The (10-12) face of trigonal GeAsTe<sub>3</sub> (P-31m, no. 162) (top layer Te, then Te, GeAs, Te and Te) was studied in r2SCAN+rVV10, where its specific surface energy equals 0.29 J/m2.

Within r2SCAN with HSE06 band edges, C<sub>O</sub> in trigonal barium tetragermanate (P321, no. 150) (site 6g at 0.25 0.51 0.33, in the growth that favours it most) (remark: further charges may be stable; The perfect crystal gains by a distortion that a defect or a carrier set off in another calculation, so it is probably unstable at 0 K, and these numbers are for the undistorted form) is found to have a defect formation enthalpy with the Fermi energy at midgap of 3.84 eV.

The (100) face of chromatite (calcium chromate(VI)) (top layer O, then CaCrO<sub>2</sub>, from the bulk band edges) was studied in DFT (r2SCAN), where its conduction band minimum below the vacuum level equals 5.30 eV.

The (10-10) surface of Sr3GaN3 (P63/m) (ending in Sr over N and Sr) was studied in DFT (r2SCAN), where its calculated band gap energy at the crystal face equals 0.57 eV.

Within r2SCAN+rVV10, the (110) face of rock-salt yttrium monotelluride (Fm-3m, no. 225) (top layer YTe, then YTe) is found to have a specific surface energy of 0.87 J/m2.

Within r2SCAN+rVV10, NiAlTe (R3m) is found to have an exfoliation energy per unit area of 23.7 meV/Å^2, a layer exfoliation energy (ΔE<sub>exf</sub>) of 56 meV/atom, a N(E<sub>F</sub>) of the monolayer of 0.30 per eV per atom, a vacuum potential jump across the isolated layer of 0.06 eV and a layer thickness d (between outermost atomic centres) of 5.16 Å.

Within r2SCAN+U, a random mixed crystal of Cr<sub>1.5</sub>Fe<sub>0.5</sub>O<sub>3</sub> (R-3c, no. 167) is found to have a formation energy per atom of -2.19 eV atom⁻¹.

O on Sb's site in InGaAlSb3 (Imm2) (site 2b at 0 0.5 0.59) was studied in r2SCAN+rVV10 with HSE06 band edges (remark: further charges may be stable), where its trap level E<sub>t</sub> − E<sub>v</sub> (+1/-1) equals 0.08 eV and its trap depth E<sub>c</sub> − E<sub>t</sub> (+1/-1) equals 0.87 eV.

Within DFT (r2SCAN), the (100) face of orthorhombic Ho<sub>3</sub>Ru<sub>2</sub>Ge<sub>3</sub> (Cmcm, no. 63) (top layer Ho<sub>3</sub>Ru<sub>2</sub>Ge<sub>3</sub>, then Ho<sub>3</sub>Ru<sub>2</sub>Ge<sub>3</sub>) is found to have a specific surface energy of 1.75 J/m2.

The (010) face of monoclinic Ag<sub>2</sub>Cr<sub>2</sub>GeS<sub>6</sub> (C2/m, no. 12) (top layer AgCr, then 2 S, from the bulk band edges) was studied in hybrid DFT (HSE06), where its E<sub>vac</sub> − E<sub>VBM</sub> equals 6.27 eV.

The (111) face of L21 Ru<sub>2</sub>CrSn (top layer 0.25 Cr (out of Cr), then 0.75 Ru (out of Ru) and Sn) was studied in DFT (r2SCAN), where its WF equals 3.85 eV.

Within DFT (r2SCAN), the (1-13) surface of La4Cu6MnS10 (P-1) (ending in half a plane of S over half a plane of S and La) is found to have a sphere-integrated magnetisation of the outermost manganese atoms of 4.18 μ_B.